Simulation summary

Compound	Space group	Method	Lattice parameter a [angstrom]	D_calc [g/cm3]	Mean NN distance [angstrom]	Shortest nearest-neighbor distance [angstrom]
ZnCoFeCr	F-43m	PBEsol	5.764	8.053	2.496	2.496